Formula, Case, Functional, Remark, "Mean ICOHP in the starting surface of the silicon–nitrogen back bonds that remain intact, surface Si subsequently bonded to 1 added Br [eV]", "⟨ICOHP⟩ of intact Si–N backbonds, after modification, surface Si with 1 added Br [eV]"
β-Si3N4(10-10) slab with 3.0 HBr adsorbed per nm² of its initially bare face, lateral cell area of 1.32 nm², r²SCAN+rVV10, "a rebuilt layer, which a real surface needn't reach; from a provisional projection", -9.26, -8.06